Simulation summary

crystal, space group, case, theory, remark, result
Sc6Ta2C7, Fm-3m, interstitial He, DFT (r2SCAN), -, binding energy of a single interstitial He atom -0.66 eV; change in cell volume induced by one extra helium atom 1.8 Å3; change in total cell magnetisation on addition of one helium atom -0.79 μB
Li3Ca2PN4, "P2_1/m, #11", -, "r2SCAN+U ΔSCF, scaled to measurement", in a strongly distorted host, est. first 4f-to-5d transition energy of Ce(III) in absorption 1.69 eV
ordered Na0.25Li0.75MgSb, "P-43m, #215", -, r2SCAN+rVV10, -, G-modulus 28 GPa; Young modulus 68 GPa
monoclinic manganese metavanadate, -, -, r2SCAN+U, -, G-modulus 46 GPa; Young modulus 115 GPa
Ni4PdPtIr2O16, Cmm2, -, DFT (r2SCAN), -, ΔE_f -0.80 eV atom⁻¹
nickel triphosphide (110), "Im-3, #204", non-spin-polarized, DFT (r2SCAN), -, surface energy 0.90 J/m²
Li2Mg3ZrO6, Fddd, "neutral O vacancy, O-rich", hybrid DFT (HSE06), -, formation enthalpy 6.88 eV
CaAl3, P63/mmc, (30-31) surface, r2SCAN+rVV10, -, surface energy 1.07 J/m²
Ca4Al6O12S, I-43m, -, hybrid DFT (HSE06), -, theoretical energy band gap 4.95 eV
LuY3Cu4Mg12S20, "Pmm2, #25", -, hybrid DFT (HSE06), -, theoretical energy band gap 2.51 eV
NaMg2Ta3Re2, P4/mmm, -, DFT (r2SCAN), -, volumetric mass density 10.44 g/cm^3; energy of cohesion 5.47 eV atom⁻¹; total DOS at the Fermi energy 0.646 per eV per atom
Ni3In2Sb (010), "Immm, #71", -, the study of adsorption in HSE06+D4 (starting from r2SCAN's structures), -, energy change on hydrogen adsorption using the HSE06 hybrid functional with Grimme's D4 dispersion -0.83 eV; energy change on sulfur adsorption using the HSE06 hybrid functional with Grimme's D4 dispersion -1.53 eV; HSE06+D4 adsorption energy difference (H minus S) 0.70 eV
ordered ZrNiGe0.75Si0.25 (310), "P-43m, #215", non-spin-polarized, r2SCAN+rVV10, may be polar, surface energy 2.59 J/m²
AlTa4Se9, "P3m1, #156", -, r2SCAN+D4, -, volumetric mass density 5.94 g/cm^3; energy relative to competing phases 189 meV/atom; total DOS at the Fermi energy 0.48 per eV per atom
Cs2Sb3As3Te, P-1, -, r2SCAN+rVV10, -, volume 39.4 Å^3/atom
CdSn4Te5, "I4/m, #87", -, r2SCAN+rVV10, -, volume 30.8 Å^3/atom
Sr5Ge3 (102), "P4/ncc, #130", -, DFT (r2SCAN), -, surface energy 0.66 J/m²
Sr2P7I, P213, (100) surface, DFT (r2SCAN), -, ionization potential (IP) 5.16 eV
Ga12O17, "P6_3/mmc, #194", -, DFT (r2SCAN), -, volume 11.9 Å^3/atom
Mg6Ti9N16, "P2/m, #10", interstitial Cu atom, DFT (r2SCAN), may include the filling of a band, binding energy of a single interstitial Cu atom -0.17 eV
CsLa12Zn6Ge5AsO13, "P2_1/m, #11", -, DFT (r2SCAN), -, bulk modulus 82 GPa
KTh2Te3 (0001), "P-3m1, #164", -, DFT (r2SCAN), -, surface energy 0.40 J/m²
Al4Ge3O12, "C2/c, #15", -, derived from a search for surface states (r2SCAN), may differ on a face or cut of like energy, fraction of the bulk semilocal band gap retained at the surface 96 %
AgCd4Al(BF4)4F10, P-1, -, r2SCAN+rVV10, -, net magnetic moment μ 0.00 μB/atom
Na3(OH)Te, "R3m, #160", -, r2SCAN+rVV10, -, volume 17.9 Å^3/atom
KLa4Ti12Bi18, "Fmm2, #42", -, r2SCAN+rVV10, -, elongation of the equilibrium morphology 1.04; Wulff shape flatness 3.67; area fraction of the dominant facet family in the Wulff shape 66 %; ⟨γ⟩_Wulff 0.48 J/m²; formation energy of a 5 nm nanoparticle -0.405 eV atom⁻¹; Wadell sphericity of the Wulff polyhedron 0.69
Mn2FeN3, "P6_3/mmc, #194", -, DFT (r2SCAN), -, volume 10.6 Å^3/atom
Ca4Hf3Ta2N10, "C2/m, #12", -, DFT (r2SCAN), -, net magnetic moment μ 0.00 μB/atom
VMoO2, Pc, -, r2SCAN+U, -, G-modulus 66 GPa; Young modulus 174 GPa
FeNi7N, P1, -, DFT (r2SCAN), -, volume 10.3 Å^3/atom
Na3Ge5SbO14 (10-10), "P321, #150", -, DFT (r2SCAN), -, surface energy 1.26 J/m²
Mg5Zn3O8, P4/mmm, -, DFT (r2SCAN), -, volume 9.5 Å^3/atom